- dissociative electron attachment to gas-phase BeBr2 yielding Br⁻ and BeBr: r²SCAN-D4//ωB97X-D3(BJ) (remark: not checked against measurements) 0 K thermochemical threshold energy 1.41 eV
- bare Ru(0001), ordered monolayer of the phosphonic acid C12H24F3O3P (R-PO(OH)2 → RPO3H* + ½ H2, R = 12,12,12-trifluorododecyl), 3.17 molecules per nm², 1 per cell: optB88-vdW on rev-vdW-DF2 geometries (remark: not checked against measurements; noisy by about 0.05 eV) work function of the surface without the monolayer 5.32 eV
- gas-phase dissociation AlMe(OH) → AlMe + OH: PBE0-D3(BJ)//ωB97X-D3(BJ) (remark: not checked against measurements) 0 K bond dissociation energy 3.97 eV
- +2 charged peroxide defect (self-trapped holes) in amorphous InGaZnO4 with a low density of 5.53 g cm⁻³, within a few Å of an O site at the valence band maximum, originally coordinated to three Zn (1.92, 1.93, 2.03 Å) and one In (2.13 Å): DFT-HSE06 (remark: a learned potential made the glass; not checked against measurements, and a related check on crystals missed; one site in one model) (2+/0) CTL below the CBM 1.90 eV, (2+/0) CTL above the VBM 0.64 eV
- CO2 on the AlN(0001) surface with 3/4 ML NH2 and 1/4 ML NH3 on the top Al atoms, coverage 1.00 per nm², reacted: CH2NO2 (with NH2 from the surface, on Al): r²SCAN+rVV10 (remark: not checked against measurements; the slab has an unscreened polarization field; other products may be lower) reaction energy for chemisorption from the gas, with reaction at the surface (negative = exothermic) -1.02 eV
- wurtzite GaN with Ca on 25% of the cation sites and Ti on 25% of the cation sites, stress-free, one quasi-random Ga24Ca12Ti12N48 cell: r²SCAN+rVV10 mean Born effective charge of N, ⊥ c -2.85 e, mean Born dynamical charge of N along [0001] or [001] (c axis) -2.92 e
- interstitial N at the coincidence interface of tetragonal WSi2(110) with N-terminated TiN(111), lowest-energy site, one solute atom per 0.71 nm², 4:9 surface unit cell match, twist angle 0.2°, TiN strain 1.2% and 0.4%: DFT-r2SCAN (remark: an idealized interface, with no sites tried inside the TiN) distance from the N solute to the nearest Si atom 1.80 Å, distance from the N solute to the nearest W atom 2.27 Å, atoms-in-molecules (AIM) charge of the N solute atom -2.13 e, Voronoi volume of the N solute 11.3 Å^3
- Ru on Mo's site in free-standing monolayer 2H-MoS2: r²SCAN+rVV10 (remark: a lower bound, as the guest's own compounds aren't counted; not checked against measurements) neutral defect formation energy under Mo-rich conditions, with μ_Ru referenced to hcp Ru 3.01 eV, neutral defect formation energy under S-rich conditions, with μ_Ru referenced to hcp Ru 0.24 eV